- Ti on In's site with added H near the interface of amorphous Al2O3 on bixbyite In2O3(001), 3.7 Å into the bixbyite In2O3 from interface 1: HSE06 (remark: one site in one model; this method missed its lab check) isotropic 47Ti hyperfine parameter at the most spin-polarized atom in charge state +1 31.5 MHz